the reaction N2H4* → 2 NH2* on Mo(110) precovered with 1.7 C6H6 per nm², 1.75 nm² cell by rev-vdW-DF2 -> N-N distance in the transition state (breaking bond) 1.75 Å, magnitude of the transition state's imaginary frequency (rigid slab) 578 cm-1, net Bader charge on the adsorbate in the transition state -0.23 e, zero-point correction to the forward barrier -0.09 eV
N₂H₄* → 2 NH₂* on Cp-precovered Ru(101̄5) (1.8 Cp/nm²), slab area 1.69 × 10⁻¹⁴ cm² per cell by rev-vdW-DF2 -> N-N distance in the transition state (breaking bond) 1.78 Å, magnitude of the transition state's imaginary frequency (rigid slab) 514 cm-1, net Bader charge on the adsorbate in the transition state -0.09 e, zero-point correction to the forward barrier -0.11 eV